r2SCAN+rVV10 predicts that a cadmium substitutional on indium (Cd<sub>In</sub>) in 2H-indium monoselenide (P6<sub>3</sub>/mmc, No. 194) (under -4.5% of biaxial strain in the (0001) plane, 1 in 16) (remark: doubtful: the moment doesn't fit the electron count, so bands are partly filled on this k-mesh) has a net magnetic moment of the simulation cell (spin only) of 0.556 μB and a highest spin magnetic moment among all atomic sites of 0.029 μB. DFT-PBEsol gives an iron substitutional on aluminum (Fe<sub>Al</sub>) in Al1 As1 In1 P1 (P3m1, No. 156) (1 in 9) (remark: doubtful: the moment doesn't fit the electron count, so bands are partly filled on this k-mesh) a net magnetic moment of the simulation cell (spin only) of 4.377 μB and a highest spin magnetic moment among all atomic sites of 3.149 μB. BLYP+D3(BJ) predicts that a gallium substitutional on silicon (Ga<sub>Si</sub>) (site 1 of 3) in Ge1 O8 Si3 (P1, No. 1) (1 in 6) has a net magnetic moment of the simulation cell (spin only) of 1 μB and a highest spin magnetic moment among all atomic sites of 0.225 μB. DFT-PBEsol predicts that Cd substituting for Al (site 1 of 3) in GaAl3N4 (Pm) (1 in 12) has a net magnetic moment of the simulation cell (spin only) of 1 μB and a highest spin magnetic moment among all atomic sites of 0.250 μB. PBE+D3(BJ) gives an indium substitutional on silicon (In<sub>Si</sub>) in willemite-II silicon nitride (1 in 12) a net magnetic moment of the simulation cell (spin only) of 1 μB and a highest spin magnetic moment among all atomic sites of 0.129 μB. DFT (LDA) gives a neutral vacancy on the carbon sublattice (V<sub>C</sub>) (site 3 of 5) in C5 Si4 Sn1 (Cm, No. 8) (30-atom cell) (remark: doubtful) a net magnetic moment of the simulation cell (spin only) of 0.312 μB and a highest spin magnetic moment among all atomic sites of 0.050 μB. DFT-PBE gives a zinc substitutional on scandium (Zn<sub>Sc</sub>) (site 1 of 2) in Ca1 O6 Sc2 Sn1 (R3, No. 146) (1 in 8) a net magnetic moment of the simulation cell (spin only) of 0.999 μB and a highest spin magnetic moment among all atomic sites of 0.114 μB. DFT-PBEsol predicts that a manganese substitutional on titanium (Mn<sub>Ti</sub>) in alpha2-Ti<sub>3</sub>Ga (1 in 18) (remark: doubtful: the moment doesn't fit the electron count, so bands are partly filled on this k-mesh) has a net magnetic moment of the simulation cell (spin only) of 1.325 μB and a highest spin magnetic moment among all atomic sites of 1.553 μB. DFT (LDA) predicts that Sb substituting for Se (site 3 of 3) in Mo2SSe3 (P3m1) (1 in 12) (remark: doubtful) has a net magnetic moment of the simulation cell (spin only) of 0.000 μB and a highest spin magnetic moment among all atomic sites of 0.000 μB. PBEsol+D3(BJ) predicts that a neutral vacancy on the gallium sublattice (V<sub>Ga</sub>) in NaCl-type gallium(III) nitride (32-atom cell) (remark: doubtful: the moment doesn't fit the electron count, so bands are partly filled on this k-mesh) has a net magnetic moment of the simulation cell (spin only) of 1.413 μB and a highest spin magnetic moment among all atomic sites of 0.049 μB. rev-vdW-DF2 gives a germanium substitutional on aluminum (Ge<sub>Al</sub>) in Al1 Ga1 In2 Te4 (P3m1, No. 156) (1 in 4) (remark: doubtful: the moment doesn't fit the electron count, so bands are partly filled on this k-mesh) a net magnetic moment of the simulation cell (spin only) of 0.557 μB and a highest spin magnetic moment among all atomic sites of 0.081 μB. DFT-PBE predicts that a lead substitutional on indium (Pb<sub>In</sub>) in Al1 Cu2 In1 O4 (R-3m, No. 166) (1 in 4) (remark: doubtful) has a net magnetic moment of the simulation cell (spin only) of 0.112 μB and a highest spin magnetic moment among all atomic sites of 0.020 μB. DFT-PBE predicts that N substituting for O (3-fold site) in M'-YTaO4 (P2/c) (3.12% N) has a net magnetic moment of the simulation cell (spin only) of 1 μB and a highest spin magnetic moment among all atomic sites of 0.544 μB. rev-vdW-DF2 predicts that Ta substituting for Hf (site 3 of 3) in Hf3S5Se (P3m1) (1 in 12) (remark: doubtful) has a net magnetic moment of the simulation cell (spin only) of 0.108 μB and a highest spin magnetic moment among all atomic sites of 0.039 μB. DFT-PBE gives a neutral vacancy on the sulfur sublattice (V<sub>S</sub>) (4-fold site) in a sheet of nickel gallium sulfide (28-atom cell) a net magnetic moment of the simulation cell (spin only) of 4.002 μB and a highest spin magnetic moment among all atomic sites of 1.146 μB. DFT-PBEsol predicts that a neutral vacancy on the aluminum sublattice (V<sub>Al</sub>) (site 5 of 6) in Al6 Ga1 P7 (Cm, No. 8) (42-atom cell) (remark: doubtful) has a net magnetic moment of the simulation cell (spin only) of 0.500 μB and a highest spin magnetic moment among all atomic sites of 0.069 μB. PBE+rVV10L predicts that a mercury substitutional on aluminum (Hg<sub>Al</sub>) in Al1 B1 N2 (Pmc2<sub>1</sub>, No. 26) (12.5% Hg) has a net magnetic moment of the simulation cell (spin only) of 0.976 μB and a highest spin magnetic moment among all atomic sites of 0.199 μB. PBE+D3(BJ) predicts that Cl substituting for Se in 2H-WSe2 (P63/mmc) (1 in 16) (remark: doubtful: the cell may not be fully relaxed) has a net magnetic moment of the simulation cell (spin only) of 0.221 μB and a highest spin magnetic moment among all atomic sites of 0.040 μB. DFT-PBEsol predicts that a neutral Te vacancy (site 4 of 4) in SnGe4SeTe4 (Cm) (30-atom cell) has a net magnetic moment of the simulation cell (spin only) of 0.000 μB and a highest spin magnetic moment among all atomic sites of 0.000 μB. vdW-DF-C09 predicts that a titanium substitutional on chromium (Ti<sub>Cr</sub>) in chromium trifluoride (R-3c, No. 167) (1 in 8) has a net magnetic moment of the simulation cell (spin only) of 22 μB and a highest spin magnetic moment among all atomic sites of 2.883 μB. DFT-PBEsol gives a nitrogen substitutional on oxygen (N<sub>O</sub>) (6-fold site) in BST50 (I4mm, No. 107) (1 in 24) a net magnetic moment of the simulation cell (spin only) of 1 μB and a highest spin magnetic moment among all atomic sites of 0.497 μB. DFT-r2SCAN gives a copper substitutional on cobalt (Cu<sub>Co</sub>) in rutile-type cobalt difluoride (under -1.6% of biaxial strain in the (001) plane, 1 in 8) a net magnetic moment of the simulation cell (spin only) of 22 μB and a highest spin magnetic moment among all atomic sites of 2.654 μB. DFT-PBE predicts that a neutral hydrogen interstitial (H<sub>i</sub>) in Al5 Ga1 N6 (Cm, No. 8) (36-atom cell) has a net magnetic moment of the simulation cell (spin only) of 0.926 μB and a highest spin magnetic moment among all atomic sites of 0.080 μB. RPBE gives neutral carbon on the nitrogen site (C<sub>N</sub>) in C6 Cd1 Cs2 Fe1 N6 (Fm-3m, No. 225) (32-atom cell) a net magnetic moment of the simulation cell (spin only) of 1 μB and a highest spin magnetic moment among all atomic sites of 0.659 μB.